First-principles data

Compound & Space group & Case & Functional & Remark & Substitution energy [eV] \\
\hline
InGa4NAs4 & R3m & Al substituting for Ga (site 1 of 4), 1 in 16 & r2SCAN+D3(BJ)-ATM & doubtful: it includes the strain energy of another functional's geometry & -0.31 \\
Zn$_3$CdS$_4$ & No. 115 & point defect Sb$_{Zn}$ (site 1 of 2), sublattice concentration 1/12 & N12 & doubtful: it includes the strain energy of another functional's geometry & 3.56 \\
Al$_2$In$_5$NP$_6$ & No. 1 & point defect C$_{P}$ (site 3 of 6), sublattice concentration 1/12 & GGA-PBEsol & doubtful & 2.63 \\
MnAl & Pm-3m & Mg substituting for Al, 1 in 16 & r²SCAN & - & 0.72 \\
L12 Al$_3$Ti & No. 221 & point defect Zr$_{Ti}$, sublattice concentration 1/8 & GGA-PBEsol & - & -0.30 \\
Ag$_3$NO$_3$Se & No. 161 & point defect Ge$_{N}$, sublattice concentration 1/4 & DFT-LDA & doubtful: it includes the strain energy of another functional's geometry & -0.12 \\
Ta$_5$Si$_3$ & No. 69 & point defect Cd$_{Ta}$ (4-fold site), sublattice concentration 1/20 & rev-vdW-DF2 & doubtful: it includes the strain energy of another functional's geometry & 3.26 \\
Bi$_2$ZnBa$_2$ & No. 15 & point defect S$_{Bi}$, sublattice concentration 1/12 & PET-MAD-S 1.6 (machine-learned potential) & - & -1.33 \\
α-SnO & - & point defect Ag$_{Sn}$, sublattice concentration 1/16 & AM05 & doubtful: it includes the strain energy of another functional's geometry & 2.27 \\
AgCsTeS$_3$ & No. 14 & point defect Pb$_{Ag}$, sublattice concentration 1/4 & GGA-PBEsol & doubtful & 0.52 \\
Zn$_2$CdS$_3$ & No. 186 & point defect Au$_{Zn}$ (site 2 of 2), sublattice concentration 1/16 & r2SCAN+D3(BJ) & - & 3.01 \\
Pb$_2$STe & No. 26 & point defect Bi$_{Pb}$ (6-fold site), sublattice concentration 1/16 & MS0 & doubtful: it includes the strain energy of another functional's geometry & 1.04 \\
NbS & No. 164 & point defect Ag$_{Nb}$, sublattice concentration 1/18 & HSE & - & 1.87 \\
In$_4$AgY$_5$ & No. 123 & point defect Cd$_{In}$ (14-fold site), sublattice concentration 1/16 & GGA-PBEsol & - & 0.39 \\
ZnCuRhHf & No. 216 & point defect Ti$_{Hf}$, sublattice concentration 1/8 & HSE & - & 0.14 \\
Au8Al3 & R-3c & Ge substituting for Al (site 3 of 3), 1 in 12 & GGA-PBEsol & - & 1.47 \\
In$_5$Ag$_2$Ca & No. 71 & point defect Li$_{Ag}$, sublattice concentration 1/6 & r²SCAN & - & -0.33 \\
AlB2-type MnB$_2$ & - & point defect Pd$_{Mn}$, sublattice concentration 1/8 & r²SCAN & not the ground state & 2.27 \\
tetragonal PtS & - & point defect Mo$_{Pt}$, sublattice concentration 1/16 & r²SCAN & doubtful: the cell's symmetry or starting geometry may have kept it from a lower structure & 2.43 \\
Al$_2$InP$_2$Sb & No. 8 & point defect N$_{P}$ (next to 3 Al and 1 In), sublattice concentration 1/12 & PET-MAD-S 1.6 (machine-learned potential) & - & 0.60 \\
NiRh$_2$Sc & No. 123 & point defect Fe$_{Rh}$, sublattice concentration 1/16 & HSE & doubtful: it includes the strain energy of another functional's geometry & -2.12 \\
CuCa$_2$O$_3$ & No. 71 & point defect Li$_{Cu}$, sublattice concentration 1/5 & HSE & - & -1.88 \\
Rh$_2$HgPdO$_6$ & No. 65 & point defect As$_{O}$ (2-fold site), sublattice concentration 1/18 & HSE & - & 2.47 \\
rocksalt InAs & No. 225 & point defect Si$_{As}$, sublattice concentration 1/16 & HSE & - & 1.33 \\
Sn$_4$ZrS$_{10}$ & - & point defect Cl$_{S}$ (site 2 of 5) in a sheet, sublattice concentration 1/20 & SevenNet-l3i5 (machine-learned potential) & - & -1.02 \\
ZrY$_2$CaO$_6$ & No. 146 & point defect Cd$_{Y}$ (site 2 of 2), sublattice concentration 1/8 & r2SCAN+rVV10 & - & 8.50 \\
Mn$_3$Cu$_9$La$_2$P$_7$ & No. 174 & point defect Sb$_{P}$ (next to 3 Cu and 6 Mn), sublattice concentration 1/14 & GGA-PBEsol & not the ground state & 1.35 \\
Ga2Al3P5 & I-4m2 & Ge substituting for P (site 1 of 3), 1 in 25 & optB88-vdW & doubtful: it includes the strain energy of another functional's geometry & 2.13 \\
chalcopyrite ZnGeP2 & I-42d & Ag substituting for Zn, 1 in 10 & r²SCAN & - & 1.79 \\
BiNiTe & No. 31 & point defect Co$_{Ni}$, sublattice concentration 1/8 & r2SCAN+rVV10 & - & 0.39 \\
SnPdY & No. 157 & point defect Ni$_{Pd}$ (next to 6 Sn and 3 Y), sublattice concentration 1/9 & BLYP & doubtful: it includes the strain energy of another functional's geometry & 0.80 \\
TlRbS & No. 156 & point defect I$_{S}$, sublattice concentration 1/9 & r²SCAN & doubtful & 0.57 \\